Calculated properties

| Crystal | Symmetry | System | Method | Remark | Result |
|---|---|---|---|---|---|
| rhombohedral C4Cl3CoO4Ge | R3 | under an applied pressure of 1 GPa | optB88-vdW | doubtful | directional harmonic mean hole mass ⟨1/m_h*⟩⁻¹ 6.091 mₑ |
| cubic Zr3TiS8 | P-43m | - | HSE06 | doubtful | directional harmonic mean hole mass ⟨1/m_h*⟩⁻¹ 0.817 mₑ |
| monoclinic Zn4PbGeO8 | C2/m | - | r2SCAN | doubtful | directional harmonic mean hole mass ⟨1/m_h*⟩⁻¹ 1.704 mₑ |
| orthorhombic Rb2PbTe2 | Ibam | biaxially strained by +1.5% in the (001) plane | r2SCAN | - | directional harmonic mean hole mass ⟨1/m_h*⟩⁻¹ 1.687 mₑ; strain energy E_s 1.702 meV atom⁻¹; ⟨σ_∥⟩ (tension positive) 0.384 GPa |
| monoclinic silver carbonate | - | uniaxial strain ε = -1.5% along [100] | LAK | doubtful | directional harmonic mean hole mass ⟨1/m_h*⟩⁻¹ 1.276 mₑ |
| monoclinic Na3Mn2BiO6 | C2 | biaxially strained by +2.25% in the (001) plane | r2SCAN | doubtful | directional harmonic mean hole mass ⟨1/m_h*⟩⁻¹ 1.971 mₑ; strain energy E_s 9.200 meV atom⁻¹ |
| PbCO3 | Pmmn | at 2 GPa | rev-vdW-DF2 | doubtful | directional harmonic mean hole mass ⟨1/m_h*⟩⁻¹ 2.649 mₑ |
| monoclinic In2Si2O7 (indium disilicate) | P21/m | +1.5% [100] uniaxial strain, lateral dimensions fixed | PBEsol | doubtful | directional harmonic mean hole mass ⟨1/m_h*⟩⁻¹ 3.631 mₑ |
| MgBi2Te4 | R-3m | - | LDA | - | directional harmonic mean hole mass ⟨1/m_h*⟩⁻¹ 0.329 mₑ |
| tetragonal Li2ZnGeO4 (lithium zinc germanate) | I-42m | - | r2SCAN | - | directional harmonic mean hole mass ⟨1/m_h*⟩⁻¹ 1.666 mₑ |
| monoclinic C14H24Pb2 | C2/m | - | r2SCAN+D3(BJ) | doubtful | directional harmonic mean hole mass ⟨1/m_h*⟩⁻¹ 3.354 mₑ |
| tetragonal SrTa2O6 (strontium metatantalate) | P4/mmm | - | LDA | doubtful | directional harmonic mean hole mass ⟨1/m_h*⟩⁻¹ 1.377 mₑ |
| triclinic C4H16B5NO11 | P1 | biaxially strained by +0.75% in the (001) plane | r2SCAN+D3(BJ) | doubtful: the cell isn't fully relaxed | directional harmonic mean hole mass ⟨1/m_h*⟩⁻¹ 8.063 mₑ; strain energy E_s 0.131 meV atom⁻¹; ⟨σ_∥⟩ (tension positive) 0.179 GPa |
| rhombohedral KScC2O6 | R-3 | in the KTlC2O6 lattice | WC | doubtful | directional harmonic mean hole mass ⟨1/m_h*⟩⁻¹ 3.210 mₑ |
| POI3 | Pmn21 | - | r2SCAN+D3(BJ) | - | directional harmonic mean hole mass ⟨1/m_h*⟩⁻¹ 1.100 mₑ |
| rhombohedral MgLa2SiS6 | R-3 | - | r2SCAN | - | directional harmonic mean hole mass ⟨1/m_h*⟩⁻¹ 0.576 mₑ; shear modulus (VRH average) 19.37 GPa; VRH-averaged elastic modulus E 53.13 GPa; single-crystal elastic constant C11 119.0 GPa; single-crystal elastic constant C12 61.29 GPa |
| monoclinic MgHgS2 | Cm | - | mTASK | - | directional harmonic mean hole mass ⟨1/m_h*⟩⁻¹ 0.630 mₑ |
| triclinic C19H14F6N2 | P-1 | - | MGGAC | doubtful | directional harmonic mean hole mass ⟨1/m_h*⟩⁻¹ 6.153 mₑ |
| tetragonal HfTiO4 (hafnium titanate) | P4/nmm | - | LAK | doubtful | directional harmonic mean hole mass ⟨1/m_h*⟩⁻¹ 0.665 mₑ |
| hexagonal La2Se2HF | P-6m2 | - | BLYP | - | directional harmonic mean hole mass ⟨1/m_h*⟩⁻¹ 1.113 mₑ; shear modulus (VRH average) 38.45 GPa; VRH-averaged elastic modulus E 96.49 GPa; single-crystal elastic constant C11 128.2 GPa; single-crystal elastic constant C12 53.16 GPa |
| monoclinic C4H6N6O3 | C2/c | +2.4% (001) biaxial strain, out-of-plane dimension fixed | rVV10 | doubtful | directional harmonic mean hole mass ⟨1/m_h*⟩⁻¹ 4.755 mₑ |
| Ruddlesden–Popper Sr3Ti2O7 | - | - | r2SCAN | - | directional harmonic mean hole mass ⟨1/m_h*⟩⁻¹ 1.402 mₑ |
| PbBi2O4 | C2/m | - | PBEsol | - | directional harmonic mean hole mass ⟨1/m_h*⟩⁻¹ 0.598 mₑ; shear modulus (VRH average) 22.27 GPa; VRH-averaged elastic modulus E 56.00 GPa; polycrystalline Poisson's ratio ν (Hill average) 0.258; polycrystalline longitudinal elastic wave velocity v_l 2.750 km s⁻¹ |
| Na3Ba3Sb2Bi | P-62m | +3.6% shear strain between [11-20] and [0001] | PBEsol | - | directional harmonic mean hole mass ⟨1/m_h*⟩⁻¹ 0.204 mₑ; strain energy E_s 3.355 meV atom⁻¹; σ_shear 0.858 GPa |
| AgBiSiSe4 | I-4 | - | MS2 | - | directional harmonic mean hole mass ⟨1/m_h*⟩⁻¹ 0.486 mₑ |
| cubic PbHfS3 | Pm-3m | - | WC | doubtful | directional harmonic mean hole mass ⟨1/m_h*⟩⁻¹ 0.758 mₑ |
| orthorhombic LaHfNO2 | Pmma | - | LAK | doubtful | directional harmonic mean hole mass ⟨1/m_h*⟩⁻¹ 0.687 mₑ |
| hexagonal SiGe | P-6m2 | biaxially strained by +1.5% in the (10-10) plane | PBEsol | doubtful: the gap is so narrow that the bands may be inverted | directional harmonic mean hole mass ⟨1/m_h*⟩⁻¹ 0.150 mₑ |
| monoclinic benzene (C6H6) | - | under an applied pressure of 2 GPa | r2SCAN+D3(BJ) | doubtful | directional harmonic mean hole mass ⟨1/m_h*⟩⁻¹ 1.987 mₑ |
| trigonal NaLiZnTe2 | P3m1 | +3% (0001) biaxial strain, out-of-plane dimension fixed | GLLB-SC | - | directional harmonic mean hole mass ⟨1/m_h*⟩⁻¹ 0.436 mₑ |
| RbCaH3 | Pm-3m | +2.4% biaxial strain in the (001) plane | AK13 | doubtful | directional harmonic mean hole mass ⟨1/m_h*⟩⁻¹ 2.535 mₑ |
| monoclinic InSH | Pm | uniaxial strain ε = +2% along [001] | rev-vdW-DF2 | - | directional harmonic mean hole mass ⟨1/m_h*⟩⁻¹ 2.285 mₑ; strain energy E_s 1.263 meV atom⁻¹; longitudinal stress in uniaxial tension (+) or compression (−) 0.967 GPa |